First-principles data

## InAl2NP2 in I-4m2
r²SCAN results
lattice constant a: 3.733 Å
lattice constant c: 15.35 Å

## YInGeS4 in P21, neutral Y_In, supercell size: 28 atoms
PBEsol results
computed widest gap near the Fermi level: 1.107 eV
computed gap between filled and empty levels: 1.107 eV

## MgCd2O3(010) slab in Cc, 15.6 Å slab
PBEsol results
surface energy: 1.05 J/m2

## Ba2FeNbO6 in Fm-3m, Cl substituting for O, 1 in 24
PBEsol results
remark: not the ground state
substitution energy: 2.20 eV